Computed values

DD-r2SCANH with spin-orbit coupling run on Ge7SiO16 in Fmmm finished: computed bandgap energy = 5.39 eV
HSE06 hybrid DFT run on LiBiO₂(OH)₂ in P2₁/c finished: computed bandgap energy = 2.39 eV
DFT (PBEsol) run on Pt₆Ga₅Sn in P-62m finished: computed bandgap energy = 0.00 eV
HSE06 hybrid DFT run on AlO in P63/mmc finished: computed bandgap energy = 1.64 eV